Simulation summary

## LiF (Fm-3m), in shear on (110) along [1-10], other stresses relaxed
r²SCAN results
remark: on a k-mesh that may miss the band edges; past the first instability in r2SCAN
theoretical Eg at 14% strain in shear: 9.88 eV
theoretical Eg at 17.5% strain in shear: 9.72 eV
theoretical Eg at 21% strain in shear: 9.54 eV
theoretical Eg at 24.5% strain in shear: 9.36 eV
theoretical Eg at 28% strain in shear: 9.16 eV
theoretical Eg at 31.5% strain in shear: 8.93 eV

## InAs (F-43m), in biaxial tension in (100), equal strains in the plane, free along its normal
r²SCAN results
remark: on a coarse k-mesh that may miss the band edges
band gap at the r2SCAN maximum stress: 0.00 eV

## Ga2O3 (R-3c), corundum-type structure, in shear on (0001) along [1-100], other stresses relaxed
r²SCAN results
remark: on a coarse k-mesh that may miss the band edges
band gap at the r2SCAN maximum stress: 2.88 eV

## AlAs (F-43m), in uniaxial strain normal to (111), lateral lattice held
HSE06 on r2SCAN geometries results
remark: on a coarse k-mesh that may miss the band edges
band gap at the r2SCAN maximum stress: 0.92 eV

## SnO2 (P42/mnm), cleavage along the (100) plane, rutile-type structure, cut between atomic planes 0.53 Å apart, with O outermost on both sides
r²SCAN results
remark: on a k-mesh that may miss the band edges
theoretical band gap at a rigid opening of 0.15 Å: 1.66 eV
theoretical band gap at a rigid opening of 0.3 Å: 1.59 eV
theoretical band gap at a rigid opening of 0.45 Å: 1.56 eV
theoretical band gap at a rigid opening of 0.49 Å: 1.56 eV
theoretical band gap at a rigid opening of 0.6 Å: 1.56 eV
theoretical band gap at a rigid opening of 0.8 Å: 1.57 eV

## GeTe (R3m), polar rhombohedral structure, in tension along [10-11], other stresses relaxed
HSE06 on r2SCAN geometries results
remark: on a coarse k-mesh that may miss the band edges
band gap at the r2SCAN maximum stress: 0.62 eV

## Ge (Fd-3m), ordered alloy with Pb on 1 of 16 Ge sites, neutral Ge15Pb cell of symmetry F-43m, in shear on (111) along [11-2], other stresses relaxed
HSE06 on r2SCAN geometries results
remark: on a coarse k-mesh that may miss the band edges
HOMO–LUMO gap at the maximum r2SCAN stress (zero if the dopant introduces carriers): 0.00 eV

## WS2 (P63/mmc), 2H polytype, in tension along [10-10], other stresses relaxed
HSE06 on r2SCAN+rVV10 geometries results
remark: on a coarse k-mesh that may miss the band edges
band gap at r2SCAN+rVV10's highest stress: 0.97 eV

## GaAs (F-43m), cleavage along the (111) plane, cut between atomic planes 2.46 Å apart, with Ga outermost on one side and As on the other
r²SCAN results
remark: on a k-mesh that may miss the band edges
theoretical band gap at a rigid opening of 0.15 Å: 0.83 eV
theoretical band gap at a rigid opening of 0.3 Å: 0.70 eV
theoretical band gap at a rigid opening of 0.45 Å: 0.55 eV
theoretical band gap at a rigid opening of 0.6 Å: 0.38 eV
theoretical band gap at a rigid opening of 0.8 Å: 0.18 eV
theoretical band gap at a rigid opening of 1.05 Å: 0.00 eV

## ZnS (P63mc), wurtzite structure, in tension along [2-1-10], other stresses relaxed
r²SCAN results
remark: on a k-mesh that may miss the band edges
theoretical bandgap under a tensile strain of 12.5%: 2.34 eV
theoretical bandgap under a tensile strain of 15%: 2.28 eV
theoretical bandgap under a tensile strain of 17.5%: 2.25 eV
theoretical bandgap under a tensile strain of 20%: 2.15 eV
theoretical bandgap under a tensile strain of 22.5%: 2.04 eV
theoretical bandgap under a tensile strain of 25%: 1.97 eV

## RhSi (Pnma), free-standing 0.79 nm diameter [100] nanowire, 20 atoms per repeat, as Rh10Si10
r²SCAN results
remark: partly reconstructed from the ideal cut; another spin state competes
theoretical electronic band gap: 0.18 eV

## GaN (P63mc), decohesion at a (10-10) layer of interstitial hydrogen atoms, wurtzite structure, 12.09 H per nm² or 2 per primitive cell of the plane, neutral cell, cut between atomic planes 1.84 Å apart, with Ga and N outermost on both sides
r²SCAN results
remark: the guests' form in the crystal is probably only metastable; on a k-mesh that may miss the band edges
theoretical band gap at a rigid opening of 0.25 Å: 1.57 eV
theoretical band gap at a rigid opening of 0.45 Å: 1.23 eV
theoretical band gap at a rigid opening of 0.65 Å: 0.90 eV
theoretical band gap at a rigid opening of 0.85 Å: 0.59 eV
theoretical band gap at a rigid opening of 0.9 Å: 0.33 eV
theoretical band gap at a rigid opening of 1.4 Å: 0.00 eV